First-principles data

rev-vdW-DF2 predicts that MoF6 adsorbed on Si-terminated hexagonal MoSi2(10-11) (remark: this method missed its lab check on binding energies; the surface itself rearranges) has a Gibbs free energy change on adsorption (harmonic) at 200 °C and 10 Pa of -0.70 eV, a Gibbs free energy change on adsorption (harmonic) at 300 °C and 10 Pa of -0.47 eV and a Gibbs free energy change on adsorption (harmonic) at 400 °C and 10 Pa of -0.25 eV.
optB88-vdW//rev-vdW-DF2 gives cyclic C(CH2CH3)CH2CH2CHCHCH adsorbed on the Ru(0001) surface (remark: the same calculation in rev-vdW-DF2 missed its lab check on binding energies) a Gibbs free energy change on adsorption (harmonic) at 200 °C and 10 Pa of -0.98 eV, a Gibbs free energy change on adsorption (harmonic) at 300 °C and 10 Pa of -0.69 eV and a Gibbs free energy change on adsorption (harmonic) at 400 °C and 10 Pa of -0.40 eV.
r2SCAN+rVV10//rev-vdW-DF2 predicts that AlH(N(CH3)2)2/RhAl(110) (Al/Rh-terminated) (remark: the same calculation in rev-vdW-DF2 missed its lab check on binding energies) has a Gibbs free energy change on adsorption (harmonic) at 200 °C and 10 Pa of -2.15 eV, a Gibbs free energy change on adsorption (harmonic) at 300 °C and 10 Pa of -1.84 eV and a Gibbs free energy change on adsorption (harmonic) at 400 °C and 10 Pa of -1.54 eV.
rev-vdW-DF2 predicts that MoO2Br on Mo(111) (remark: this method missed its lab check on binding energies) has a Gibbs free energy change on adsorption (harmonic) at 200 °C and 10 Pa of -5.48 eV, a Gibbs free energy change on adsorption (harmonic) at 300 °C and 10 Pa of -5.18 eV and a Gibbs free energy change on adsorption (harmonic) at 400 °C and 10 Pa of -4.87 eV.
r2SCAN+rVV10//rev-vdW-DF2 predicts that adsorbed SiO on Si-terminated tetragonal WSi2(112) (remark: the same calculation in rev-vdW-DF2 missed its lab check on binding energies) has a Gibbs free energy change on adsorption (harmonic) at 200 °C and 10 Pa of -1.59 eV, a Gibbs free energy change on adsorption (harmonic) at 300 °C and 10 Pa of -1.35 eV and a Gibbs free energy change on adsorption (harmonic) at 400 °C and 10 Pa of -1.10 eV.
rev-vdW-DF2 predicts that CH3C(CH2)CH3 adsorbed on CoAl(110) exposing both Al and Co atoms (remark: this method missed its lab check on binding energies) has a Gibbs free energy change on adsorption (harmonic) at 200 °C and 10 Pa of 0.11 eV, a Gibbs free energy change on adsorption (harmonic) at 300 °C and 10 Pa of 0.39 eV and a Gibbs free energy change on adsorption (harmonic) at 400 °C and 10 Pa of 0.66 eV.
optB88-vdW//rev-vdW-DF2 gives HCl adsorbed on Si-terminated CoSi2(111) (remark: the same calculation in rev-vdW-DF2 missed its lab check on binding energies) a Gibbs free energy change on adsorption (harmonic) at 200 °C and 10 Pa of 0.70 eV, a Gibbs free energy change on adsorption (harmonic) at 300 °C and 10 Pa of 0.90 eV and a Gibbs free energy change on adsorption (harmonic) at 400 °C and 10 Pa of 1.09 eV.
rev-vdW-DF2 gives BH2F adsorbed on Rh(111) (remark: this method missed its lab check on binding energies; some starts fell apart, so it may be short-lived) a Gibbs free energy change on adsorption (harmonic) at 200 °C and 10 Pa of 0.82 eV, a Gibbs free energy change on adsorption (harmonic) at 300 °C and 10 Pa of 0.99 eV and a Gibbs free energy change on adsorption (harmonic) at 400 °C and 10 Pa of 1.16 eV.
rev-vdW-DF2 predicts that AlI adsorbed at the Al-terminated γ-TiAl(110) surface (remark: this method missed its lab check on binding energies) has a Gibbs free energy change on adsorption (harmonic) at 200 °C and 10 Pa of -1.24 eV, a Gibbs free energy change on adsorption (harmonic) at 300 °C and 10 Pa of -1.00 eV and a Gibbs free energy change on adsorption (harmonic) at 400 °C and 10 Pa of -0.75 eV.
RPBE//rev-vdW-DF2 predicts that Ni(CH2CHCH2)Cp adsorbed on Ni/Si-terminated NiSi(010) (axes b < a < c) (remark: the same calculation in rev-vdW-DF2 missed its lab check on binding energies) has a Gibbs free energy change on adsorption (harmonic) at 200 °C and 10 Pa of 0.75 eV, a Gibbs free energy change on adsorption (harmonic) at 300 °C and 10 Pa of 1.04 eV and a Gibbs free energy change on adsorption (harmonic) at 400 °C and 10 Pa of 1.33 eV.
optB88-vdW//rev-vdW-DF2 gives AlH2(Me-amd) on NiAl(110) terminated by both Al and Ni (Me-amd: N,N'-dimethylacetamidinate) (remark: the same calculation in rev-vdW-DF2 missed its lab check on binding energies) a Gibbs free energy change on adsorption (harmonic) at 200 °C and 10 Pa of -0.70 eV, a Gibbs free energy change on adsorption (harmonic) at 300 °C and 10 Pa of -0.43 eV and a Gibbs free energy change on adsorption (harmonic) at 400 °C and 10 Pa of -0.16 eV.
rev-vdW-DF2 predicts that SiH3Cl adsorbate on Ru/Si-terminated RuSi(110) in the CsCl structure (remark: this method missed its lab check on binding energies; some starts fell apart, so it may be short-lived) has a Gibbs free energy change on adsorption (harmonic) at 200 °C and 10 Pa of -0.48 eV, a Gibbs free energy change on adsorption (harmonic) at 300 °C and 10 Pa of -0.23 eV and a Gibbs free energy change on adsorption (harmonic) at 400 °C and 10 Pa of 0.01 eV.
r2SCAN+rVV10//rev-vdW-DF2 gives CH3 adsorbed on Ir(111) (remark: the same calculation in rev-vdW-DF2 missed its lab check on binding energies) a Gibbs free energy change on adsorption (harmonic) at 200 °C and 10 Pa of -0.97 eV, a Gibbs free energy change on adsorption (harmonic) at 300 °C and 10 Pa of -0.74 eV and a Gibbs free energy change on adsorption (harmonic) at 400 °C and 10 Pa of -0.52 eV.
RPBE//rev-vdW-DF2 gives TiBr4 adsorbed on Si/Ti-terminated C54-TiSi2(131) (axes a < b < c) (remark: the same calculation in rev-vdW-DF2 missed its lab check on binding energies; some starts fell apart, so it may be short-lived) a Gibbs free energy change on adsorption (harmonic) at 200 °C and 10 Pa of -0.34 eV, a Gibbs free energy change on adsorption (harmonic) at 300 °C and 10 Pa of -0.07 eV and a Gibbs free energy change on adsorption (harmonic) at 400 °C and 10 Pa of 0.20 eV.
r2SCAN+rVV10//rev-vdW-DF2 predicts that CH3CH2CH2CH3 on Al-terminated RuAl(100) (remark: the same calculation in rev-vdW-DF2 missed its lab check on binding energies) has a Gibbs free energy change on adsorption (harmonic) at 200 °C and 10 Pa of 0.73 eV, a Gibbs free energy change on adsorption (harmonic) at 300 °C and 10 Pa of 0.95 eV and a Gibbs free energy change on adsorption (harmonic) at 400 °C and 10 Pa of 1.17 eV.
optB88-vdW//rev-vdW-DF2 gives Ta(CH3)3Cl2* on the N-terminated ε-TaN(10-11) surface (remark: the same calculation in rev-vdW-DF2 missed its lab check on binding energies; some starts fell apart, so it may be short-lived) a Gibbs free energy change on adsorption (harmonic) at 200 °C and 10 Pa of -1.89 eV, a Gibbs free energy change on adsorption (harmonic) at 300 °C and 10 Pa of -1.56 eV and a Gibbs free energy change on adsorption (harmonic) at 400 °C and 10 Pa of -1.23 eV.